Simulation summary

formula, symmetry, case, theory, remark, result
"substrate-free Hf0.5Zr0.5O2 film 12 cation layers thick, cut parallel to the (101) plane of the non-polar Pbcn crystal", -, "indexed with a = 4.9 Å, b = 5.7 Å, c = 5.2 Å, alternating Hf/Zr layers, no adsorbates", r2SCAN on r2SCAN+rVV10 geometries, not checked against measurements; it may have no barrier to the lower form; only metastable, surface energy σ (mean of both faces) 1.59 J/m^2; ΔE_tot w.r.t. the bulk P21/c phase 446.6 meV per cation; absolute vacuum-level difference between the two surfaces 0.07 eV
"amorphous mixed oxide of indium, gallium and zinc in the atomic proportions 1:4:1", -, "O atom (bonded to 3 Ga; 3.67 Å from the defect) at interstitial H (charge +1; as a hydroxyl; nearest metals Ga at 2.3 Å, Ga at 2.4 Å, Ga at 2.7 Å, Ga at 3.0 Å and Ga at 3.0 Å)", HSE06 on r2SCAN geometries, such values missed their lab check; a learned potential made the glass, electric quadrupole coupling constant C_Q of the O-17 nucleus 4.98 MHz
HN(CH3)2 on Al/Cu-terminated θ-CuAl2(101), -, -, detailed balance with unit sticking on optB88-vdW//rev-vdW-DF2, the same calculation in rev-vdW-DF2 missed its lab check on binding energies, "desorption rate constant at 200 °C, log10(k/s⁻¹) 5.2; desorption rate constant at 300 °C, log10(k/s⁻¹) 7.1; desorption rate constant at 400 °C, log10(k/s⁻¹) 8.4"
Ir(CO)2* on Si-terminated IrSi(011) (b < a < c) at a preadsorbed Si coverage of 15.3 nm⁻², -, surface cell area 1.57 nm², r2SCAN+rVV10//rev-vdW-DF2, the same calculation in rev-vdW-DF2 missed its lab check on clean surfaces; the surface itself rearranges; the layer rearranges into a lower form than its reference; an adsorbed state may be short-lived; the layer is metastable, "formation energy taking Ir(s), CH4(g), H2O(g) and H2(g) as the reference states 1.95 eV; E_ads − E_ads(clean surface), positive if weaker -0.53 eV"
monoclinic ZrO2, P21/c, "Pb on Zr's site, charge +1, spin 1/2, about C1 symmetry, nucleus: O with 2 Zr at 2.08 to 2.13 Å, 1 O at 2.31 Å and 1 Pb at 2.49 Å, with the most spin", HSE06, -, isotropic hyperfine parameter a for ¹⁷O -50.9 MHz; anisotropic ¹⁷O hyperfine coupling constant b (A∥ = a + 2b) -86.4 MHz; e²qQ/h for ¹⁷O -10.5 MHz; η 0.29; integrated spin magnetization in the atom's Voronoi volume 0.553 electrons; integrated s spin density inside the atomic PAW sphere 0.010 electrons
bare Al(111), -, "ordered monolayer of the thiol C12H10S (R-SH → RS* + ½ H2, R = biphenyl-4-yl), 4.15 molecules per nm², 2 per cell", rev-vdW-DF2, -, avg. no. of bonds to substrate 2 per molecule; mean bonding distance between sulfur in the molecule and aluminum in the surface 2.47 Å
amorphous Ga2O3, -, "reaction Ga-O + HBr → Ga-Br + H-O of one molecule with one Ga-O bond, mean over 3 typical bonds", rev-vdW-DF2 on r2SCAN+rVV10 geometries, the same calculation in r2SCAN+rVV10 missed its lab check on reaction energies; a learned potential made the glass; the search is unsure in glasses with a metal; many such bonds gave no path; at some sites the attacked bond doesn't fully break; at some sites it includes a lasting rearrangement of the glass, product-state energy with the free molecule plus empty glass as the zero of energy (negative = more stable) 1.65 eV
4H-SiC with SiO2 films on its polar faces (model 3), -, Si atom (bonded to 1 H at 1.81 Å and 3 C at 1.84 to 1.86 Å; bonded to the added H; 5.9 Å into the 4H-SiC from the interface at the Si face (0001) of 4H-SiC) at interstitial H (charge +1; 4.5 Å into the 4H-SiC from the interface at the Si face (0001) of 4H-SiC) in a stack, HSE06, one small model of the interface, q_IAO(Si) in the ground state 1.10 e
gas-phase ligand exchange Cu(dmap)2 + AlH(CH3)2 → CuH(dmap) + Al(dmap)(CH3)2, -, dmap: 1-dimethylamino-2-propoxide, transition-state theory with Eckart tunneling on ωB97M-V//ωB97X-D3(BJ), "not checked against measurements; in ωB97M-V at 300 °C it's limited by collisions, so only an upper bound; overstated, as the saddle lies below the reactants; the pair may be trapped as a complex", high-pressure-limit log₁₀(reaction efficiency per collision) at 100 °C 0.0; high-pressure-limit log₁₀(reaction efficiency per collision) at 200 °C 0.0; high-pressure-limit log₁₀(reaction efficiency per collision) at 300 °C 0.0; high-pressure-limit log₁₀(reaction efficiency per collision) at 400 °C 0.0
pre-reaction complex of the gas-phase protolysis MoI4 + N2H4 → Mo(NH2NH)I3 + HI, -, spin multiplicity 3, r2SCAN-D4//ωB97X-D3(BJ), not checked against measurements, relative enthalpy at 298 K (vs. separated reactants) -90.8 kJ mol⁻¹
"otherwise clean Ge(001)-2×1, strained by −3.0% in its plane", -, "reaction SiH3* → SiH2* + H* (decomposition of an adsorbed fragment; the group's H moves to a surface Ge atom that is three or more bonds from its site, and its Si atom bonds to a surface Ge atom that is two bonds from its site) at the two atoms of one dimer (Ge-SiH3 and Ge-H), 2.41 nm² cell", transition-state theory on RPBE//r2SCAN+rVV10, "r2SCAN+rVV10 missed its lab check on barriers; a lower path may exist; a state with two lone dangling bonds may have a lower, spin-polarized form", log10[k(300 °C)/s⁻¹] -1.9; log10[k(400 °C)/s⁻¹] 0.2; log10[k(500 °C)/s⁻¹] 1.8
AlSc, "Pm-3m, cubic", "V_Sc–B complex, B adjacent to 4 Al and 3 Sc", RPBE on rescaled r2SCAN geometries, not checked against measurements; a site further from the vacancy may bind it more, "vacancy trapping energy of interstitial boron neglecting zero-point energy (positive when trapping is favorable) -0.45 eV; trapping energy of interstitial boron at the vacancy (positive if trapping is favourable, including r2SCAN zero-point energy) -0.40 eV"
amorphous In2O3, -, "In atom (bonded to 5 O; 3.31 Å from the defect) at interstitial H (charge -1; as H on metal; nearest metals In at 1.9 Å, In at 2.0 Å, In at 2.9 Å, In at 3.3 Å and In at 3.4 Å)", HSE06 on r2SCAN geometries, "such values missed their lab check, which had only other elements; a learned potential made the glass; the structure isn't a minimum in HSE06; usually not the lowest form at this charge", indium-115 quadrupolar coupling C_Q -173 MHz
"amorphous mixed oxide of indium, gallium and zinc in the atomic proportions 1:2:1", -, "H atom (neighbours Ga at 1.63 Å (which has 3 O), In at 2.29 Å (4 O), In at 2.31 Å (5 O); nearest O at 2.56 and 2.62 Å) at an O vacancy holding one H (charge 0; as H on metal; the missing O was bonded to 2 In and 1 Ga; nearest metals Ga at 2.0 Å, In at 2.1 Å, In at 2.2 Å, In at 3.2 Å and Zn at 3.3 Å)", LAK on r2SCAN geometries, a learned potential made the glass; it may ionize in a larger cell; this form is never the stable one in HSE06, local s spin magnetization inside the PAW sphere 0.009 electrons
aqueous-phase Si–O bond scission by H3PO4 + H3O⁺ in the SiO2 model cluster Si(OSiH3)2(OH)-OSiH3, -, "microsolvated by 3 additional H2O, c(preassociated etchant) = 1 mol/L, associative path", r2SCAN-D4/SMD//B3LYP-D4, "this method missed its lab check; in ωB97M-V/SMD it lies below a neighboring minimum, so is no barrier from that side", "TS3 free energy vs. free reactants (Si-O bond rupture, 25 °C) 73.7 kJ mol⁻¹"
SiO2 on relaxed Si0.25Ge0.75(001), -, "Ge atom (bonded to 1 F at 1.76 Å, 2 Si at 2.37 to 2.44 Å and 1 Ge at 2.47 Å; bonded to the added F; 1.5 Å into the Si0.25Ge0.75 from the interface) at a Ge dangling bond (backed by two Si and one Ge) with added F (charge 0; 0.6 Å into the Si0.25Ge0.75 from the interface) in a stack", PBEsol ΔSCF on HSE06 geometries, atoms' shifts narrowly missed their lab check; one small model of the interface; the alloy is an ordered stand-in, ΔBE(Ge 2p) vs. the interior average of defect-free Si0.25Ge0.75 0.40 eV; initial-state part of ΔEB(Ge 2p) w.r.t. the mean EB of interior sites in Si0.25Ge0.75 with the defect absent 0.05 eV; final-state shift ΔE_fin(Ge 2p) relative to the defect-free Si0.25Ge0.75 interior mean 0.35 eV